{"formula": "Mn2SeSO8", "sg": "Amm2", "case": "(001) biaxial strain, ε = +1%", "xc": "r2SCAN", "hole mass (harmonic mean over directions) [m_e]": 1.240, "largest spin moment on one atom [μB]": 4.582, "energy relative to the unstrained cell [meV/atom]": 0.850, "mean in-plane stress, positive in tension [GPa]": 1.394}